Relaxed structures from a DFT study of Mg on C's site next to Mg on C's site in C (Fd-3m)

They can include metastable forms and reference structures, such as a clean host or a free molecule. Learned potentials proposed many of the starting structures, and made any amorphous part.

A periodic cell (C254Mg2, charge -2), relaxed in r2SCAN:
256
Lattice="-7.1201 7.1201 7.1201 7.1201 -7.1201 7.1201 7.1201 7.1201 -7.1201" pbc="T T T"
C 5.337 7.111 -5.333
C 7.882 6.135 -4.357
C 4.445 6.224 -4.446
C 6.19 8.016 -4.38
C 4.43 9.789 -4.429
C 5.332 5.331 -3.553
C 8.867 5.342 -3.564
C 3.554 7.117 -3.555
C 7.087 7.087 -3.522
C 5.303 8.891 -3.516
C 4.45 4.447 -2.67
C 8.014 4.435 -2.657
C 2.669 6.231 -2.67
C 6.203 6.229 -2.636
C 4.427 8.008 -2.643
C 5.35 3.559 -1.781
C 8.896 3.551 -1.773
C 3.565 5.347 -1.779
C 7.117 5.335 -1.771
C 1.778 7.118 -1.779
C 5.323 7.116 -1.757
C 3.548 8.893 -1.768
C 0.989 2.733 -0.955
C 4.471 2.674 -0.896
C 8.014 2.664 -0.886
C 11.563 2.668 -0.89
C 6.237 4.45 -0.886
C 9.787 4.45 -0.893
C 2.691 4.468 -0.892
C 0.891 6.23 -0.889
C 4.447 6.235 -0.878
C 2.663 8.008 -0.882
C 6.228 8.008 -0.882
C 4.448 9.784 -0.883
C 2.668 11.534 -0.917
C 2.008 1.865 -0.088
C 7.122 0 0.003
C 5.347 1.777 0
C 8.899 1.775 0.002
C 12.414 1.767 0.01
C 0.01 3.604 0.01
C 3.604 3.595 0.007
C 7.124 3.556 0.002
C 10.674 3.563 0.002
C 1.787 5.347 0.001
C 5.352 5.35 0.005
C 0.002 7.119 0.002
C 3.556 7.12 0.008
C 1.778 8.896 0.003
C 5.341 8.896 0.004
C 0 10.67 0
C 3.563 10.668 -0.003
C 1.81 12.42 -0.033
Mg 0.262 1.515 0.262
C 6.231 -0.892 0.891
C 9.785 -0.894 0.894
C 4.457 0.886 0.891
C 8.01 0.887 0.891
C 11.555 0.876 0.901
C 2.74 2.707 0.882
C 6.237 2.669 0.889
C 9.787 2.667 0.891
C 8.013 4.448 0.888
C 0.901 4.462 0.901
C 4.477 4.471 0.889
C -0.89 6.23 0.891
C 2.672 6.233 0.894
C 6.238 6.234 0.89
C 0.891 8.007 0.891
C 4.45 8.009 0.893
C 2.669 9.787 0.891
C 0.891 11.56 0.891
C -0.955 2.733 0.989
Mg 1.49 0.288 1.49
C 7.119 -1.781 1.78
C 5.338 -0.001 1.778
C 8.898 -0.002 1.78
C 3.597 1.811 1.81
C 7.122 1.774 1.778
C 10.671 1.777 1.787
C 1.787 3.561 1.787
C 5.363 3.575 1.782
C 8.899 3.556 1.778
C 0.001 5.347 1.787
C 3.565 5.343 1.781
C 7.128 5.341 1.778
C -1.779 7.118 1.778
C 1.78 7.12 1.78
C 5.341 7.119 1.779
C 0.003 8.896 1.778
C 3.558 8.899 1.78
C 1.778 10.68 1.778
C -0.033 12.42 1.81
C -0.088 1.865 2.008
C 2.659 -2.657 2.659
C 4.435 -0.881 2.659
C 8.009 -0.889 2.666
C 6.231 0.887 2.669
C 9.785 0.884 2.672
C 0.881 2.707 2.74
C 4.484 2.694 2.668
C 8.01 2.659 2.663
C 9.787 4.448 2.669
C -0.892 4.468 2.691
C 2.674 4.452 2.674
C 6.242 4.45 2.662
C -2.67 6.231 2.669
C 0.894 6.233 2.672
C 4.45 6.229 2.667
C -0.882 8.008 2.663
C 2.666 8.009 2.666
C 6.231 8.007 2.667
C 0.89 9.787 2.669
C 4.448 9.791 2.668
C -0.917 11.534 2.668
C 2.763 1.016 2.763
C 7.125 3.546 3.548
C -1.768 8.893 3.548
C 3.553 -3.554 3.553
C 5.331 -1.775 3.553
C 8.899 -1.773 3.55
C 3.556 0.031 3.556
C 7.119 -0.002 3.558
C 1.81 1.811 3.598
C 5.349 1.78 3.563
C 8.898 1.77 3.556
C 0.007 3.595 3.604
C 3.567 3.566 3.567
C 10.671 3.556 3.565
C -1.779 5.347 3.565
C 1.78 5.343 3.565
C 5.341 5.332 3.551
C 8.9 5.332 3.555
C -3.555 7.117 3.555
C 0.008 7.12 3.556
C 3.55 7.118 3.55
C 7.121 7.11 3.551
C 1.779 8.899 3.558
C 5.335 8.896 3.554
C -0.003 10.668 3.563
C 4.446 -2.668 4.446
C 8.017 -2.654 4.431
C 2.659 -0.881 4.435
C 6.227 -0.89 4.448
C 8.008 0.885 4.45
C 6.234 2.661 4.448
C 9.782 2.655 4.447
C 8.009 4.42 4.427
C -4.446 6.224 4.445
C -0.878 6.235 4.447
C 2.667 6.229 4.45
C 6.228 6.207 4.43
C -2.643 8.008 4.427
C 0.893 8.009 4.45
C 4.431 8.001 4.431
C -4.429 9.789 4.43
C -0.884 9.784 4.448
C 2.667 9.791 4.448
C 0.891 0.886 4.458
C 4.463 0.884 4.463
C -0.896 2.674 4.471
C 2.668 2.694 4.484
C -2.67 4.447 4.451
C 4.45 4.447 4.45
C 0.889 4.471 4.477
C 5.341 -3.564 5.341
C 8.928 -3.522 5.299
C 3.553 -1.775 5.331
C 7.122 -1.776 5.335
C 1.778 -0.001 5.338
C 5.347 0.002 5.347
C 0 1.777 5.347
C 3.563 1.78 5.349
C 7.121 1.774 5.341
C 5.339 3.548 5.339
C 8.902 3.535 5.323
C -3.554 5.331 5.332
C 3.551 5.332 5.341
C 7.127 5.293 5.303
C -5.333 7.111 5.337
C -1.757 7.116 5.323
C 1.779 7.119 5.341
C 5.299 7.089 5.299
C -3.516 8.891 5.303
C 0.004 8.896 5.341
C 3.554 8.896 5.335
C -1.781 3.559 5.35
C 1.782 3.575 5.363
C 0.005 5.35 5.352
C 6.23 -2.666 6.23
C 0.89 -0.892 6.231
C 4.448 -0.89 6.227
C 2.669 0.887 6.231
C 6.234 0.884 6.234
C 0.889 2.669 6.238
C 4.448 2.661 6.234
C 8.009 2.66 6.228
C -0.886 4.45 6.237
C 6.224 4.427 6.224
C 2.662 4.45 6.243
C -2.636 6.229 6.203
C 0.89 6.234 6.238
C 4.43 6.207 6.229
C 8.001 6.158 6.19
C 6.165 7.908 6.165
C -4.381 8.016 6.19
C -0.883 8.008 6.228
C 2.667 8.007 6.231
C 7.032 6.89 7.032
C 1.779 -1.781 7.119
C 5.335 -1.776 7.122
C 0.003 0 7.122
C 3.558 -0.002 7.119
C 1.778 1.774 7.122
C 5.341 1.774 7.122
C 3.547 3.546 7.125
C 0.001 3.556 7.124
C -1.771 5.335 7.117
C 1.778 5.341 7.128
C 5.303 5.293 7.127
C -3.523 7.087 7.087
C 3.551 7.11 7.121
C -4.358 6.135 7.882
C 4.431 -2.654 8.017
C 2.666 -0.889 8.009
C 0.891 0.887 8.01
C 4.45 0.885 8.008
C -0.886 2.664 8.014
C 2.663 2.659 8.01
C 6.228 2.66 8.009
C -2.657 4.435 8.014
C 0.888 4.448 8.013
C 4.427 4.42 8.009
C 6.19 6.158 8.002
C 5.299 -3.522 8.928
C 3.55 -1.773 8.899
C 1.78 -0.002 8.898
C 0.002 1.775 8.899
C 3.556 1.77 8.898
C 5.323 3.535 8.902
C -1.773 3.551 8.896
C 1.778 3.556 8.899
C -3.564 5.342 8.867
C 3.554 5.332 8.901
C 0.894 -0.894 9.785
C 2.672 0.884 9.785
C 0.891 2.667 9.787
C 4.447 2.655 9.783
C -0.893 4.45 9.788
C 2.669 4.448 9.787
C 1.787 1.777 10.671
C 0.001 3.563 10.674
C 3.565 3.556 10.671
C 0.901 0.876 11.556
C -0.89 2.668 11.563
C 0.01 1.767 12.414

A periodic cell (C254Mg2, charge -2), relaxed in r2SCAN:
256
Lattice="-7.1201 7.1201 7.1201 7.1201 -7.1201 7.1201 7.1201 7.1201 -7.1201" pbc="T T T"
C 7.118 5.345 -5.342
C 5.34 7.124 -5.335
C 6.231 4.45 -4.45
C 4.45 6.231 -4.447
C 3.563 3.56 -3.56
C 7.12 3.562 -3.56
C 5.34 5.341 -3.561
C 3.561 7.122 -3.557
C 5.337 8.898 -3.555
C 2.677 2.674 -2.67
C 6.229 2.671 -2.672
C 4.452 4.452 -2.672
C 7.996 4.465 -2.667
C 2.675 6.236 -2.67
C 6.226 6.234 -2.67
C 4.45 8.009 -2.668
C 2.677 9.782 -2.665
C 9.779 2.697 -2.638
C 7.114 1.783 -1.781
C 1.805 3.586 -1.777
C 5.34 3.559 -1.785
C 8.875 3.588 -1.783
C 3.567 5.347 -1.782
C 7.112 5.348 -1.784
C 1.78 7.123 -1.78
C 5.339 7.121 -1.782
C 3.563 8.896 -1.78
C 1.793 10.665 -1.783
C 10.568 1.971 -1.618
C 2.675 0.889 -0.887
C 0.935 2.716 -0.877
C 4.45 2.662 -0.9
C 7.993 2.681 -0.886
C 2.683 4.46 -0.897
C 6.226 4.451 -0.896
C 4.452 6.232 -0.895
C 2.67 8.01 -0.891
C 6.228 8.008 -0.893
C 0.892 9.788 -0.891
C 4.449 9.789 -0.889
C 2.669 11.568 -0.889
C 9.725 0.962 -0.814
C 0.01 0.031 0.027
C 3.56 -0.002 0.001
C 7.112 0 0.004
C 1.796 1.784 0.011
C 5.339 1.77 -0.008
C 8.854 1.793 0.047
C 3.566 3.548 -0.016
C 0.004 3.582 0.015
C 7.112 3.559 -0.005
C 1.781 5.344 -0.006
C 5.339 5.334 -0.011
C 3.559 7.119 -0.006
C 1.777 8.899 -0.002
C 5.339 8.899 -0.003
C 1.773 12.464 -0.004
C 10.656 -0.02 0.054
C 2.669 -0.89 0.892
C 6.226 -0.89 0.89
C 9.764 -0.886 0.919
C 13.348 -0.881 0.889
C 0.914 0.887 0.918
C 4.449 0.885 0.889
C 7.984 0.893 0.916
C 11.571 0.898 0.909
C -0.897 2.713 0.938
C 2.677 2.665 0.889
C 6.223 2.654 0.878
C 9.785 2.685 0.913
C 4.448 4.421 0.859
C 8.011 4.447 0.881
C 0.891 4.459 0.893
C 2.666 6.222 0.874
C 6.232 6.225 0.877
C 0.876 8.007 0.875
C 4.449 8.007 0.885
C -0.889 9.791 0.891
C 2.671 9.786 0.892
C 0.888 11.572 0.889
C 3.566 5.297 1.733
C 3.558 -1.781 1.78
C 7.117 -1.777 1.782
C 10.678 -1.783 1.788
C 1.793 0.003 1.795
C 5.337 -0.002 1.782
C 8.881 -0.001 1.8
C 0.003 1.788 1.796
C 3.563 1.774 1.782
C 7.106 1.773 1.79
C 10.677 1.785 1.793
C 5.341 3.529 1.751
C -1.779 3.589 1.811
C 1.778 3.551 1.777
C 8.898 3.563 1.789
C -0.008 5.346 1.781
C 7.124 5.325 1.758
C -1.78 7.125 1.781
C 1.755 7.123 1.752
C 5.338 7.112 1.761
C 0 8.9 1.778
C 3.561 8.891 1.781
C -1.782 10.673 1.787
C 1.781 10.679 1.782
C 6.223 4.403 2.627
C 4.433 6.174 2.61
C 2.659 7.979 2.644
C 2.671 -2.672 2.675
C 6.231 -2.662 2.668
C 9.793 -2.669 2.673
C 0.892 -0.889 2.672
C 4.449 -0.891 2.671
C 8.003 -0.886 2.68
C -0.89 0.892 2.676
C 2.677 0.886 2.678
C 6.222 0.888 2.677
C 9.786 0.891 2.679
C -2.67 2.676 2.682
C 0.888 2.666 2.677
C 4.45 2.659 2.664
C 8.008 2.663 2.674
C 2.665 4.428 2.655
C -0.897 4.462 2.686
C -2.67 6.24 2.679
C 0.873 6.226 2.66
C -0.891 8.012 2.669
C -2.667 9.787 2.674
C 0.896 9.786 2.674
C 3.448 6.959 3.37
C 1.734 5.294 3.547
C 5.356 5.28 3.504
C 7.184 7.048 3.485
C 3.561 -3.561 3.569
C 7.145 -3.531 3.565
C 1.777 -1.778 3.561
C 5.339 -1.777 3.561
C 8.907 -1.77 3.564
C -0.001 0 3.561
C 3.563 0 3.564
C 7.114 0 3.566
C 1.78 1.776 3.563
C 5.337 1.775 3.562
C 8.901 1.777 3.564
C 3.557 3.547 3.555
C 7.123 3.544 3.553
C -3.557 3.559 3.566
C -0.014 3.551 3.567
C -1.781 5.348 3.57
C -3.557 7.123 3.563
C -0.006 7.121 3.558
C -1.78 8.899 3.561
C 1.791 8.893 3.567
C 6.341 6.039 4.289
C 6.253 -4.397 4.43
C 8.028 -2.65 4.45
C 2.666 2.661 4.449
C 6.231 2.664 4.449
C 0.864 4.424 4.448
C 4.451 4.431 4.442
C 2.605 6.155 4.378
C 0.883 8.014 4.447
C 4.449 -2.665 4.454
C 2.67 -0.889 4.451
C 6.228 -0.887 4.452
C 0.889 0.888 4.451
C 4.45 0.888 4.451
C 8.009 0.89 4.453
C -0.898 2.663 4.452
C 8.035 4.422 4.453
C -2.671 4.451 4.455
C -4.445 6.227 4.451
C -0.894 6.233 4.453
C -2.669 8.01 4.45
Mg 5.818 7.72 4.74
Mg 3.971 7.411 5.05
C 5.338 -3.541 5.349
C 3.559 -1.774 5.342
C 7.123 -1.771 5.341
C 1.78 0 5.338
C 5.339 0.002 5.339
C -0.006 1.774 5.341
C 3.561 1.777 5.338
C 7.119 1.779 5.34
C 1.761 3.54 5.341
C -1.783 3.559 5.342
C 5.34 3.555 5.337
C -3.56 5.339 5.342
C -0.008 5.336 5.34
C 7.131 5.313 5.309
C -5.334 7.117 5.344
C -1.782 7.12 5.34
C 1.75 7.125 5.335
C -3.557 8.897 5.337
C 7.184 -5.265 5.412
C 3.536 5.287 5.36
C 2.666 -2.654 6.238
C 6.232 -2.657 6.235
C 0.889 -0.887 6.226
C 4.452 -0.885 6.228
C 8.009 -0.886 6.227
C 2.675 0.89 6.224
C 6.227 0.89 6.226
C 0.882 2.66 6.227
C 4.45 2.667 6.229
C 2.644 4.421 6.226
C -0.894 4.45 6.23
C 6.228 4.451 6.221
C -2.671 6.231 6.229
C 0.884 6.228 6.232
C 7.998 6.237 6.223
C -0.894 8.007 6.227
C 4.433 -4.39 6.286
C 4.381 6.131 6.329
C 6.341 -6.069 6.421
C 1.781 -1.773 7.116
C 5.339 -1.768 7.126
C 0.003 -0.001 7.112
C 3.567 0.002 7.114
C 7.112 0.004 7.113
C 1.787 1.776 7.11
C 5.34 1.781 7.119
C -3.562 3.56 7.121
C -0.004 3.559 7.117
C 3.558 3.552 7.123
C 7.118 3.562 7.116
C -1.784 5.344 7.117
C 1.772 5.337 7.123
C 5.332 5.336 7.124
C 5.356 -5.284 7.18
C 3.566 -3.512 7.163
C 4.448 -2.639 8.039
C 2.683 -0.883 8.001
C 6.226 -0.884 8.009
C 0.908 0.891 7.99
C 4.452 0.892 8.009
C -0.889 2.673 8.002
C 2.673 2.667 8.009
C 0.886 4.45 8.011
C 4.457 4.436 8.024
C -2.669 4.457 8.003
C 3.566 -1.764 8.912
C 1.805 -0.003 8.874
C 0.025 1.776 8.871
C 3.563 1.78 8.9
C -1.788 3.574 8.886
C 1.783 3.561 8.9
C 0.935 -0.903 9.744
C -0.867 0.91 9.737
C 2.677 -2.669 9.796
C 2.677 0.89 9.786
C -2.663 2.674 9.787
C 0.897 2.673 9.787
C -1.712 1.879 10.581
C 1.796 -1.79 10.676
C 1.786 1.782 10.678
C 0.919 0.885 11.575

A periodic cell (C254Mg2, charge -2), relaxed in HSE06:
256
Lattice="-7.0907 7.0907 7.0907 7.0907 -7.0907 7.0907 7.0907 7.0907 -7.0907" pbc="T T T"
C 6.202 6.199 -6.198
C 7.093 5.316 -5.315
C 5.316 7.092 -5.315
C 6.205 4.43 -4.431
C 4.433 6.206 -4.431
C 7.089 3.544 -3.546
C 5.319 5.318 -3.548
C 3.552 7.099 -3.545
C 2.666 2.666 -2.659
C 4.433 4.428 -2.666
C 7.967 4.435 -2.656
C 2.671 6.217 -2.663
C 6.202 6.206 -2.663
C 4.433 7.98 -2.661
C 2.66 9.75 -2.657
C 9.71 2.687 -2.624
C 3.547 1.774 -1.773
C 7.083 1.772 -1.77
C 5.317 3.538 -1.781
C 1.791 3.565 -1.771
C 3.552 5.315 -1.785
C 7.086 5.316 -1.779
C 5.318 7.089 -1.78
C 3.546 8.864 -1.773
C 1.774 10.634 -1.769
C 10.565 1.766 -1.73
C 8.828 3.544 -1.745
C 2.664 0.888 -0.881
C 6.199 0.888 -0.887
C 4.431 2.658 -0.887
C 7.953 2.66 -0.868
C 2.668 4.437 -0.887
C 6.199 4.419 -0.898
C 0.887 6.214 -0.884
C 4.43 6.187 -0.909
C 2.655 7.975 -0.895
C 9.704 0.892 -0.848
C 0.927 2.687 -0.845
C -0.001 0 0.007
C 3.547 -0.003 0.002
C 7.084 0.004 0.002
C 10.615 -0.002 0.02
C 1.791 1.779 0.019
C 5.314 1.771 0.001
C 8.835 1.773 0.024
C 3.548 3.544 0.001
C 7.077 3.538 0.004
C 0.001 3.565 0.02
C 1.771 5.318 0
C 5.318 5.294 -0.027
C 3.546 7.063 -0.034
C 1.759 8.867 -0.013
C 0.002 10.634 0.002
C 6.198 6.166 0.842
C 4.403 7.942 0.847
C 2.665 -0.895 0.893
C 6.206 -0.877 0.884
C 9.744 -0.885 0.896
C 0.891 0.888 0.892
C 4.431 0.885 0.888
C 7.964 0.891 0.9
C 11.515 0.887 0.895
C -0.888 2.666 0.895
C 2.668 2.659 0.897
C 6.196 2.657 0.891
C 9.744 2.66 0.892
C 0.884 4.437 0.896
C 4.43 4.426 0.881
C 7.975 4.422 0.881
C -0.892 6.217 0.9
C 2.652 6.197 0.88
C 0.877 7.975 0.884
C -0.886 9.75 0.888
C 2.66 9.719 0.889
C 0.894 11.516 0.893
C 5.324 7.049 1.702
C 3.45 8.732 1.678
C 10.636 -1.773 1.776
C 7.118 -1.738 1.774
C 1.774 -0.003 1.775
C 5.317 0.001 1.774
C 8.866 0.013 1.78
C -0.001 1.774 1.775
C 3.549 1.772 1.777
C 7.081 1.773 1.78
C 10.634 1.777 1.778
C -1.777 3.547 1.778
C 1.772 3.544 1.776
C 5.313 3.541 1.771
C 8.863 3.542 1.774
C -0.014 5.315 1.78
C 3.54 5.313 1.769
C 7.092 5.299 1.753
C -1.773 7.099 1.78
C 1.737 7.063 1.774
C -0.001 8.864 1.774
C -1.772 10.632 1.777
C 1.787 10.626 1.784
C 6.239 -2.62 2.631
C 2.619 7.942 2.631
C 2.66 -2.661 2.691
C 9.754 -2.654 2.659
C 0.878 -0.879 2.663
C 4.433 -0.888 2.661
C 7.994 -0.863 2.658
C -0.889 0.889 2.66
C 2.66 0.885 2.66
C 6.2 0.888 2.662
C 9.753 0.894 2.661
C -2.659 2.659 2.661
C 0.884 2.657 2.66
C 4.431 2.657 2.66
C 7.975 2.659 2.661
C -0.895 4.428 2.661
C 2.653 4.426 2.659
C 6.203 4.424 2.652
C -2.659 6.206 2.661
C 0.862 6.187 2.658
C 4.423 6.201 2.652
C -0.889 7.98 2.662
C -2.658 9.749 2.66
C 0.888 9.748 2.661
C 1.759 -1.759 3.542
C 5.317 -1.766 3.545
C 8.887 -1.745 3.546
C -0.005 0.004 3.542
C 3.546 0.001 3.545
C 7.092 0.008 3.547
C -1.774 1.773 3.545
C 1.772 1.771 3.543
C 5.317 1.773 3.545
C 8.863 1.776 3.548
C -3.542 3.541 3.547
C -0.009 3.538 3.546
C 3.543 3.541 3.542
C 7.089 3.543 3.545
C -1.777 5.318 3.548
C 1.744 5.294 3.546
C 5.306 5.305 3.534
C -3.544 7.092 3.545
C -0.008 7.089 3.547
C -1.774 8.864 3.545
C 1.765 8.864 3.545
C -3.541 10.638 3.542
C 7.132 -3.475 3.552
C 3.474 7.049 3.552
C 3.45 -3.45 3.677
C 8.014 -2.614 4.426
C 2.655 -0.877 4.435
C 6.204 -0.879 4.432
C 0.884 0.888 4.428
C 4.433 0.888 4.429
C 7.975 0.891 4.431
C -0.89 2.657 4.43
C 2.662 2.657 4.424
C 6.201 2.658 4.43
C -2.659 4.43 4.433
C 0.873 4.419 4.427
C 4.424 4.424 4.431
C 7.981 4.426 4.431
C -4.427 6.199 4.431
C -0.891 6.206 4.431
C 2.614 6.166 4.426
C 6.194 6.163 4.422
C -2.659 7.979 4.43
C 0.878 7.977 4.432
C -0.889 9.747 4.429
C 6.296 -4.202 4.525
C 4.403 -2.62 4.467
C 4.201 7.884 4.525
C 7.096 -1.752 5.324
C 3.546 -1.738 5.346
C 1.774 0.004 5.312
C 5.318 0.008 5.32
C 8.865 0.007 5.315
C 0.001 1.772 5.311
C 3.552 1.773 5.31
C 7.086 1.776 5.314
C -1.774 3.544 5.318
C 1.775 3.538 5.306
C 5.316 3.543 5.318
C -3.544 5.316 5.321
C -0.007 5.316 5.315
C 3.525 5.299 5.32
C 7.09 5.312 5.319
C -5.313 7.091 5.319
C -1.777 7.095 5.314
C 1.752 7.085 5.324
C 7.154 -5.223 5.383
C 5.324 -3.475 5.36
C 5.223 7.027 5.383
C 6.194 -6.194 6.247
C 4.423 -4.424 6.208
C 2.652 -2.652 6.213
C 6.198 -2.614 6.243
C 0.887 -0.888 6.195
C 4.43 -0.863 6.222
C -0.887 0.886 6.197
C 2.671 0.891 6.192
C 6.202 0.891 6.203
C -2.658 2.657 6.207
C 0.903 2.66 6.181
C 4.433 2.659 6.203
C 7.969 2.655 6.198
C -4.426 4.425 6.213
C -0.885 4.435 6.196
C 2.653 4.422 6.204
C 6.202 4.426 6.21
C -2.656 6.212 6.198
C 0.876 6.203 6.206
C 4.403 6.163 6.246
C 5.306 -5.307 7.105
C 3.54 -3.541 7.096
C 1.771 -1.772 7.091
C 5.318 -1.745 7.115
C 0.005 -0.006 7.071
C 3.552 0.013 7.094
C 7.086 0.007 7.093
C -1.774 1.773 7.084
C 1.796 1.773 7.063
C 5.319 1.776 7.092
C -3.535 3.535 7.106
C 0.027 3.544 7.056
C 3.546 3.542 7.091
C -5.315 5.314 7.095
C -1.777 5.331 7.078
C 1.772 5.319 7.091
C 5.311 5.299 7.11
C 0.924 0.892 7.933
C -0.852 2.687 7.938
C 4.43 -2.654 7.983
C 2.668 -0.885 7.972
C 4.433 0.894 7.981
C 2.664 2.66 7.972
C -2.629 4.43 7.979
C 0.894 4.438 7.971
C 4.431 4.422 7.987
C 1.791 -0.002 8.844
C 0.041 1.766 8.793
C -1.642 3.64 8.769
C 3.548 -1.773 8.865
C 3.549 1.777 8.862
C 1.777 3.55 8.859
C -3.535 5.303 8.874
C -0.794 0.794 9.52
C 0.927 -0.928 9.722
C 2.666 0.887 9.743
C 0.889 2.667 9.743
C 2.668 -2.669 9.751
Mg -2.375 2.375 10.034
C 0.064 -0.064 10.542
C 1.791 -1.791 10.63
C 1.785 1.784 10.625
Mg -1.156 1.156 11.254
C 0.927 0.896 11.513
C 0.885 -0.885 13.294
